First-principles data

We ran HSE06 on N on O's site in bixbyite In2O3 (Ia-3) (charge 0, spin 1/2, about C1 symmetry, nucleus: In with 5 O at 2.14 to 2.27 Å and 1 N at 2.18 Å, 2.18 Å from the atom with the most spin) (remark: the isotropic part lacks core polarization) and found that its ¹¹⁵In isotropic hyperfine constant is -161 MHz and its axial hyperfine parameter b for indium-115 (with A∥ = a + 2b) is -3.47 MHz.